First-principles data

Compound  Symmetry  Method  Mean atomic volume [Å3/atom]
AlS  P63/mmc  r2SCAN  22.7